First-principles data

- triclinic SnTiGeSiO8 (P1, #1): r²SCAN E_f -2.34 eV/atom